* gas-phase reaction Zr(NMe2)3 → Zr(NMe2)2 + NMe2: ωB97M(2)//PBE0-D3(BJ) (remark: not checked against measurements; a ground state's spin is unsure) enthalpy of bond dissociation at 298 K 385.2 kJ mol⁻¹